Calculated properties

slab of GaN(0001) passivated with OH on ¾ of its uppermost Ga atoms and H₂O on the remaining ¼, after one-for-one replacement of OH by F to a coverage of 5.7 F/nm², 1.05 nm² cell
functional: r²SCAN+rVV10
remark: from a provisional projection; the polar slab has an unscreened field; the starting surface has a lower form
mean F-Ga ICOHP for added F bonded to 1 Ga: -6.74 eV
average F–Ga ICOBI of added F atoms coordinated to 1 Ga: 0.61